First-principles data

According to r2SCAN+rVV10, Cs2TiS6 [C2/c] has a mean atomic volume of 28 Å³/atom.

At the r2SCAN level, Ni3MgY2Sb3 [P3m1] shows a D_calc of 6.74 g/cm³, a decomposition energy (negative if stable) of 34 meV atom⁻¹, a crystal binding energy relative to isolated atoms of 4.28 eV per atom and a D(EF) of 0.29 per eV per atom.